[r²SCAN] Nb3Al2C in P4132, As substituting for Al, 1 in 8: length of lattice vector a = 7.084 angstrom, doped-site bond distance d_avg, averaged over the 12 nearest neighbours = 2.887 angstrom, relative change in mean atomic volume = -0.337 %
[r²SCAN] CuHgSeBr in Pmma, #51, mercury-site indium (site 2 of 2), 1 in 8: length of lattice vector a = 9.974 angstrom, b lattice parameter = 4.306 angstrom, c-axis lattice parameter = 9.796 angstrom, doped-site bond distance d_avg, averaged over the 2 nearest neighbours = 2.782 angstrom, relative change in mean atomic volume = 0.493 %
[r²SCAN] layered perovskite distrontium ruthenate in I4/mmm, #139, oxygen-site phosphorus (next to 1 Ru), 1 in 20: length of lattice vector a = 3.873 angstrom, c-axis lattice parameter = 13.09 angstrom, average distance from the dopant site to its nearest neighbor = 2.230 angstrom, relative change in mean atomic volume = 3.431 %
[r²SCAN+rVV10] WMoSe4 in R3m: length of lattice vector a = 3.305 angstrom, c-axis lattice parameter = 39.35 angstrom